Simulation summary

We ran r2SCAN+rVV10 with HSE06 band edges on Al(111)/SrCaGe(001) (remark: this method failed a lab check: a barrier's change between two metals on one substrate) and found that its n-type Schottky barrier is 0.65 eV and its p-type Schottky barrier is 0.21 eV.

When amorphous Sr0.7Hf0.3O1.3 on GaN is calculated with r2SCAN with hybrid band edges (remark: a learned potential made the glass; this method failed a lab check: barrier for electrons), the conduction band offset (insulator relative to the semiconductor) is 1.697 eV.

When the NiAl(110)/ML MoS$_2$ contact is calculated with r2SCAN+rVV10 with HSE06 band edges (remark: this method failed a lab check: a barrier's change between two contacts, against spectra), the n-type Schottky barrier is 0.622 eV and the p-type Schottky barrier is 1.456 eV.

When Sb in place of Si at the interface of Ti5Si3(0001) on Si(111) (1.95×10¹⁴ per cm²) is calculated with HSE06 (remark: a lone dopant may differ; an idealized interface; the same calculation in r2SCAN failed its lab check), the electron SBH is 0.42 eV and the hole Schottky barrier height is 0.74 eV.

We ran r2SCAN+rVV10 with HSE06 band edges on Y$_2$C(0001)/CdTe(110) (remark: this method failed a lab check: a barrier's change between two metals on one substrate) and found that its n-type Schottky barrier is 0.05 eV and its p-type Schottky barrier is 1.24 eV.

We ran r2SCAN with HSE06 band edges on the Ta$_2$Si/diamond(001) metal-semiconductor junction (remark: this method failed its lab check) and found that its n-type Schottky barrier is 3.95 eV and its p-type Schottky barrier is 1.35 eV.

We ran r2SCAN+rVV10 with HSE06 band edges on NiGe(101)/SrZn$_2$P$_2$(0001) (remark: this method failed a lab check: a barrier's change between two metals on one substrate) and found that its n-type Schottky barrier is 0.54 eV and its p-type Schottky barrier is 0.90 eV.

We ran r2SCAN with hybrid band edges on amorphous Ti0.8Zr0.2O2 on GaAs (remark: a learned potential made the glass; this method failed its lab check) and found that its conduction band offset (insulator relative to the semiconductor) is 0.721 eV and its valence band offset (barrier for holes) is 2.827 eV.